HfTi5N6 [No. 10], -2.4% biaxial strain in the (001) plane; PBEsol; atomic volume 9.4 A^3/atom